When Al2Ti3O5 (space group P-3) (no spin) is calculated with r2SCAN+U, the mean atomic volume is 10.7 A^3/atom. We ran DFT-r2SCAN on strontium hexafluorotitanate (space group I4/m, No. 87) and found that its mean atomic volume is 19.3 A^3/atom.